Calculated properties

Crystal; Space group; Functional; Energy of mixing from Ga5AsSb4 and Al5AsSb4 in the Cm structure [meV/atom]
Al3Ga2AsSb4; Cm, monoclinic; LAK; 4.308